{"formula": "interstitial H near the interface of SiO2 with GaN of either polarity", "case": "Ga-polar (0001) GaN/SiO2 interface #1, site 1.2 Å into GaN, 1-fold coordinated to N at q = +1, 1-fold to Ga at q = -1", "xc": "TASK", "remark": "one site in one model; its depth differs with its charge; the same calculation in HSE06 missed its lab check", "trap energy ET − EV for the +1/-1 transition, with respect to the GaN valence band [eV]": 1.14}
{"formula": "HfB2", "sg": "P6/mmm, No. 191", "case": "Rh dissolved, chemical-potential range limited by precipitation of the pure elements or by vacancies forming spontaneously, without other compounds as competing phases", "xc": "RPBE on r2SCAN geometries", "remark": "not checked against measurements; may not be converged with the cell's size; this route is in doubt", "Hf-rich equilibrium activation enthalpy of interstitial diffusion, with its most stable site as the zero of energy [eV]": 8.13, "B-rich equilibrium activation enthalpy of interstitial diffusion, with its most stable site as the zero of energy [eV]": 9.32}
{"formula": "O diffusion along the coincidence interface of Mo(110) with two sheets of graphene", "case": "matched at 16:22 surface cells, rotated by 6.2°, graphene strained by -0.1% and -2.6%", "xc": "RPBE+D4", "remark": "the same calculation in r2SCAN missed its lab check; an idealized interface; its electronic state is unsure; its dispersion energy is unsure", "diffusion barrier of interstitial O along [-111] [eV]": 1.43, "diffusion barrier of interstitial O along [1-12] [eV]": 1.43}
{"formula": "adlayer of Cp on Al/Cu-terminated η2-CuAl(001) (axes b < c < a)", "case": "simulation cell of 1.48 nm² in the surface plane", "xc": "RPBE//rev-vdW-DF2", "remark": "not checked against measurements", "E_f per adsorbate at 4.7 nm⁻² (average, referenced to CH4(g) and H2(g)) [eV]": 7.23}
{"formula": "Si", "case": "pair made of a substitutional selenium impurity and a substitutional boron impurity (Se_{Si}–B_{Si}), net magnetization 0 μB (q = +1), 1 μB (q = 0)", "xc": "DFT-HSE06", "remark": "such values missed their lab check", "reorganisation energy λ for q = +1, starting at the q = 0 equilibrium geometry [eV]": 0.03, "Huang–Rhys factor in charge state +1, starting from the geometry of charge state 0": 0.92, "ħΩ (charge +1, +1/0 configuration coordinate) [meV]": 33, "reorganisation energy λ for q = 0, starting at the q = +1 equilibrium geometry [eV]": 0.03, "Huang–Rhys factor in charge state 0, starting from the geometry of charge state +1": 0.90, "ħΩ (charge 0, +1/0 configuration coordinate) [meV]": 33}
{"formula": "wurtzite GaN", "sg": "P63mc", "case": "Fe on Ga's site next to S on N's site, charge 0, Cs symmetry", "xc": "HSE06 at r2SCAN's lattice", "interatomic distance d_S–Ga from the defect S, averaged over 3 adjacent Ga atoms [angstrom]": 2.234}
{"formula": "surface reaction CH3CHCH2_ads → CH3CHCH_ads + H_ads on single-crystal Ir(100)", "xc": "RPBE//rev-vdW-DF2", "activation barrier relative to the adsorbed reactant [eV]": 0.38, "TS energy vs. gas-phase reactant [eV]": -0.31}
{"formula": "ScAl", "sg": "Pm-3m, No. 221", "case": "unsupported (100) film with a thickness of 2.87 nm, made, 17 atomic layers thick, Al-terminated top and bottom, current in the [011] direction at 300 K", "xc": "PBEsol on rescaled r2SCAN geometries", "remark": "not checked against measurements", "ballistic conductance per unit width G/W [G₀/nm]": 14.2, "area-normalized ballistic conductance [×10¹⁵ S/m²]": 0.388, "conductance per unit cross section relative to bulk in the ballistic limit": 1.02, "σ/σ_bulk (same constant τ)": 0.930}
{"formula": "single Fe atom adsorbed at a close-packed step of V(110)", "xc": "r2SCAN+rVV10", "remark": "this method missed its lab check on metal adatoms; the adatom is metastable, as it's lower once it enters or rearranges the surface; functionals disagree on its spin", "E_ads(step foot) relative to the gas-phase atom (negative = exothermic) [eV]": -4.603}
{"formula": "Cu", "sg": "Fm-3m", "case": "ordered alloy with Os on 1 of 16 Cu sites, neutral Cu15Os cell of symmetry Im-3m, in tension along [110], other stresses relaxed", "xc": "DFT-r2SCAN", "remark": "run without spin, though a magnetic state lies lower at the highest stress", "bond length d of the most stretched Cu–Cu pair at a tensile strain of 7.5% [angstrom]": 2.766, "bond length d of the most stretched Cu–Cu pair at a tensile strain of 10% [angstrom]": 2.846}
{"formula": "Rh(100) bearing a layer of Rh adatoms", "case": "simulation cell of 1.16 nm² in the surface plane", "xc": "rev-vdW-DF2", "remark": "lies above a mixture of thinner and denser layers in rev-vdW-DF2", "work function of the adsorbate-covered surface at 8.6 per nm² [eV]": 5.09, "average Bader charge per adsorbate at a coverage of 8.6 nm⁻² [e]": -0.05, "work function of the adsorbate-covered surface at 10.3 per nm² [eV]": 5.11, "average Bader charge per adsorbate at a coverage of 10.3 nm⁻² [e]": -0.05, "work function of the adsorbate-covered surface at 12.0 per nm² [eV]": 5.21, "average Bader charge per adsorbate at a coverage of 12.0 nm⁻² [e]": -0.04}
{"formula": "interstitial O near the Si(110)/SiO2 interface", "case": "depth 1.7 Å in Si (interface 1), bonded to 2 Si in charge state 0 and to 2 Si in charge state -2", "xc": "HISS", "remark": "one site in one model; a metastable level in HSE06; its rebonding leaves an atom further out short of a bond; its depth differs with its charge; the same calculation in HSE06 missed its lab check", "ε(-1/-2) − E_VBM, Si [eV]": 1.30}
{"formula": "stepped Si(001)-(2×1) (rebonded SB steps, otherwise clean)", "case": "reaction Br* + H* → HBr(g) (recombinative desorption) at the two atoms of the upper terrace's last dimer (Si-Br and Ge-H), 4.73 nm² slab cell", "xc": "r2SCAN+rVV10", "remark": "this method missed its lab check on barriers; a structure isn't fully relaxed; no saddle was found; other bonds change too; the steps were kept buckled, though a level form with spins is lower in some methods", "Ea [eV]": 2.46, "max(Ej − Ei) over all states i and later states j of the reaction path, including the desorbed state [eV]": 2.46}
{"formula": "CH3C(CH)O_ads on platinum (111)", "xc": "rev-vdW-DF2", "nearest surface Pt distance from adsorbate C [angstrom]": 2.07, "nearest surface Pt distance from adsorbate O [angstrom]": 2.10, "longest C–H bond in the adsorbed species [angstrom]": 1.10, "longest C–C bond in the adsorbed species [angstrom]": 1.50, "d_C–O of the adsorbed species [angstrom]": 1.26}
{"formula": "hydroxylated monoclinic ZrO2(-111), with 4.5 bridging OH per nm²", "case": "surface Zr atom (bonded to 7 O, and to O of the adsorbate; 1.2 Å below the adsorbate-free surface's top heavy atom) beside intact adsorbed CoCp(CO)2, coverage 0.75 per nm²", "xc": "r2SCAN+rVV10", "min. Zr-O bond distance [angstrom]": 2.09, "longest Zr–O bond [angstrom]": 2.42, "surface–adsorbate Zr–O bond length [angstrom]": 2.68}
{"formula": "SiH3CH3* decomposition to CH3* and SiH3* over the Si-terminated (210) facet of HfSi (lattice parameters ordered b < c < a)", "xc": "harmonic transition-state theory on r2SCAN+rVV10//rev-vdW-DF2", "remark": "the same calculation in rev-vdW-DF2 missed its lab check on barriers", "base-10 logarithm of the forward reaction rate constant in s⁻¹ at 200 °C": 0.5, "base-10 logarithm of the forward reaction rate constant in s⁻¹ at 300 °C": 2.6, "base-10 logarithm of the forward reaction rate constant in s⁻¹ at 400 °C": 4.1, "log10 of the backward rate constant in site⁻¹ s⁻¹ at 300 °C and unit coverages": 7.3, "log₁₀ of the surface reaction probability per collision from the gas phase at 300 °C": -2.5}